Simulation summary

K2ZnSnSe4 (#125), window: 150 450 | HSE06 | wavenumber of the most intense Raman band in the 150–450 cm⁻¹ region at the HSE06 level 198 1/cm | dS/dΩ of the strongest Raman line within 150–450 cm⁻¹ (HSE06) 2265.5 10⁻⁹ per cm and steradian | sum of HSE06 scattering efficiencies of all Raman peaks from 150 to 450 cm⁻¹ excluding longitudinal optical phonons 3422.4 10⁻⁹ per cm and steradian | area of the most intense Raman band in the 150–450 cm⁻¹ range as a percentage of the full-spectrum area (HSE06) 54 % | HSE06 maximum zone-center phonon frequency without the non-analytical term correction 259 1/cm